Simulation summary

Within r²SCAN+rVV10, Ca3SbBO3 (space group P63/mmc) is found to have a calculated VBM–CBM gap of 2.52 eV.